Simulation summary

compound  space group  case  functional  result
sinoite (disilicon dinitride oxide)  -  under biaxial strain of +3% in the (100) plane, other dimensions fixed  HSE06@PBE  calculated band gap 6.06 eV
CrFeNi2  Pmmm  -  MEAM (force field)  shear modulus (VRH average) 62.72 GPa; Hill Young's modulus E$_{H}$ 169.1 GPa